Simulation summary

Task: estimate the collision-limit rate theory on r2SCAN-D4//ωB97X-D3(BJ) result for the gas-phase ligand exchange In(CH3)3 + Al(N(CH3)2)3 → In(N(CH3)2)(CH3)2 + Al(N(CH3)2)2(CH3) (remark: not checked against measurements; no saddle was found, and the real rate may be far lower; the pair may be trapped as a complex).
Answer: common logarithm of an upper bound on the second-order rate coefficient in cm³ molecule⁻¹ s⁻¹ at 100 °C in the infinite-pressure limit -13.8, common logarithm of an upper bound on the second-order rate coefficient in cm³ molecule⁻¹ s⁻¹ at 200 °C in the infinite-pressure limit -12.7, common logarithm of an upper bound on the second-order rate coefficient in cm³ molecule⁻¹ s⁻¹ at 300 °C in the infinite-pressure limit -12.1 and common logarithm of an upper bound on the second-order rate coefficient in cm³ molecule⁻¹ s⁻¹ at 400 °C in the infinite-pressure limit -11.6

Q: What does collision-limit rate theory on r2SCAN-D4//ωB97X-D3(BJ) give for the protonolysis reaction ScHCl<sub>2</sub>(g) + H<sub>2</sub>(g) → ScH<sub>2</sub>Cl(g) + HCl(g) (remark: the same calculation in ωB97M-V missed its lab check on rates; no saddle was found, and the real rate may be far lower)?
A: The common logarithm of an upper bound on the second-order rate coefficient in cm³ molecule⁻¹ s⁻¹ at 100 °C in the infinite-pressure limit is -40.0, the common logarithm of an upper bound on the second-order rate coefficient in cm³ molecule⁻¹ s⁻¹ at 200 °C in the infinite-pressure limit is -33.2, the common logarithm of an upper bound on the second-order rate coefficient in cm³ molecule⁻¹ s⁻¹ at 300 °C in the infinite-pressure limit is -28.8 and the common logarithm of an upper bound on the second-order rate coefficient in cm³ molecule⁻¹ s⁻¹ at 400 °C in the infinite-pressure limit is -25.7.

Q: What does collision-limit rate theory on CCSD(T)//ωB97X-D3(BJ) give for the gas-phase protolysis IrCl3 + CH3CH(CH3)OH → Ir(CH3CH(CH3)O)Cl2 + HCl (remark: the same calculation in ωB97M-V missed its lab check on rates; no saddle was found, and the real rate may be far lower; needs a change of spin, so may be far slower; the pair may be trapped as a complex; strong spin-orbit coupling is left out)?
A: The base-10 logarithm of an upper bound to the singlet-path bimolecular rate constant in cm³ molecule⁻¹ s⁻¹ at 100 °C in the high-pressure limit is -11.6, the base-10 logarithm of an upper bound to the singlet-path bimolecular rate constant in cm³ molecule⁻¹ s⁻¹ at 200 °C in the high-pressure limit is -11.7, the base-10 logarithm of an upper bound to the singlet-path bimolecular rate constant in cm³ molecule⁻¹ s⁻¹ at 300 °C in the high-pressure limit is -11.7 and the base-10 logarithm of an upper bound to the singlet-path bimolecular rate constant in cm³ molecule⁻¹ s⁻¹ at 400 °C in the high-pressure limit is -11.8.

Task: estimate the collision-limit rate theory on PBE0-D3(BJ)//ωB97X-D3(BJ) result for the protonolysis reaction MoO(NH<sub>2</sub>)<sub>3</sub>Cl(g) + NH<sub>3</sub>(g) → MoO(NH<sub>2</sub>)<sub>4</sub>(g) + HCl(g) (remark: the same calculation in ωB97M-V missed its lab check on rates; no saddle was found, and the real rate may be far lower).
Answer: common logarithm of an upper bound on the second-order rate coefficient in cm³ molecule⁻¹ s⁻¹ at 100 °C in the infinite-pressure limit -23.3, common logarithm of an upper bound on the second-order rate coefficient in cm³ molecule⁻¹ s⁻¹ at 200 °C in the infinite-pressure limit -20.3, common logarithm of an upper bound on the second-order rate coefficient in cm³ molecule⁻¹ s⁻¹ at 300 °C in the infinite-pressure limit -18.3 and common logarithm of an upper bound on the second-order rate coefficient in cm³ molecule⁻¹ s⁻¹ at 400 °C in the infinite-pressure limit -16.9

Q: What does collision-limit rate theory on PBE0-D3(BJ)//ωB97X-D3(BJ) give for the gas-phase protolysis HfHF3 + H2 → HfH2F2 + HF (remark: the same calculation in ωB97M-V missed its lab check on rates; no saddle was found, and the real rate may be far lower)?
A: The common logarithm of an upper bound on the second-order rate coefficient in cm³ molecule⁻¹ s⁻¹ at 100 °C in the infinite-pressure limit is -38.0, the common logarithm of an upper bound on the second-order rate coefficient in cm³ molecule⁻¹ s⁻¹ at 200 °C in the infinite-pressure limit is -31.7, the common logarithm of an upper bound on the second-order rate coefficient in cm³ molecule⁻¹ s⁻¹ at 300 °C in the infinite-pressure limit is -27.5 and the common logarithm of an upper bound on the second-order rate coefficient in cm³ molecule⁻¹ s⁻¹ at 400 °C in the infinite-pressure limit is -24.6.

Q: What does collision-limit rate theory on r2SCAN-D4//ωB97X-D3(BJ) give for the gas-phase protolysis Rh(hfac)(CO)2 + (CH3)3CNH2 → Rh((CH3)3CNH)(CO)2 + Hhfac (Hhfac: hexafluoroacetylacetone (enol), hfac: hexafluoroacetylacetonate) (remark: the same calculation in ωB97M-V missed its lab check on rates; no saddle was found, and the real rate may be far lower)?
A: The common logarithm of an upper bound on the second-order rate coefficient in cm³ molecule⁻¹ s⁻¹ at 100 °C in the infinite-pressure limit is -28.0, the common logarithm of an upper bound on the second-order rate coefficient in cm³ molecule⁻¹ s⁻¹ at 200 °C in the infinite-pressure limit is -23.8, the common logarithm of an upper bound on the second-order rate coefficient in cm³ molecule⁻¹ s⁻¹ at 300 °C in the infinite-pressure limit is -21.1 and the common logarithm of an upper bound on the second-order rate coefficient in cm³ molecule⁻¹ s⁻¹ at 400 °C in the infinite-pressure limit is -19.2.

Task: estimate the collision theory for hard spheres 5 Å across result for the gas-phase insertion reaction of SiH<sub>2</sub> with W(CH<sub>3</sub>)<sub>6</sub> giving W(SiH<sub>2</sub>CH<sub>3</sub>)(CH<sub>3</sub>)<sub>5</sub> (remark: not checked against measurements; no saddle was found, and the real rate may be far lower; may be far slower at low pressure).
Answer: common logarithm of an upper bound on the second-order rate coefficient in cm³ molecule⁻¹ s⁻¹ at 100 °C in the infinite-pressure limit -9.4, common logarithm of an upper bound on the second-order rate coefficient in cm³ molecule⁻¹ s⁻¹ at 200 °C in the infinite-pressure limit -9.3, common logarithm of an upper bound on the second-order rate coefficient in cm³ molecule⁻¹ s⁻¹ at 300 °C in the infinite-pressure limit -9.3 and common logarithm of an upper bound on the second-order rate coefficient in cm³ molecule⁻¹ s⁻¹ at 400 °C in the infinite-pressure limit -9.2

Q: What does collision-limit rate theory on ωB97M-V//ωB97X-D3(BJ) give for the gas-phase oxidative addition RhCl(CO)2 + SiHCl3 → RhH(SiCl3)Cl(CO)2 (remark: this method missed its lab check on rates; no saddle was found, and the real rate may be far lower; may be far slower at low pressure)?
A: The common logarithm of an upper bound on the second-order rate coefficient in cm³ molecule⁻¹ s⁻¹ at 100 °C in the infinite-pressure limit is -9.6, the common logarithm of an upper bound on the second-order rate coefficient in cm³ molecule⁻¹ s⁻¹ at 200 °C in the infinite-pressure limit is -9.6, the common logarithm of an upper bound on the second-order rate coefficient in cm³ molecule⁻¹ s⁻¹ at 300 °C in the infinite-pressure limit is -9.5 and the common logarithm of an upper bound on the second-order rate coefficient in cm³ molecule⁻¹ s⁻¹ at 400 °C in the infinite-pressure limit is -9.5.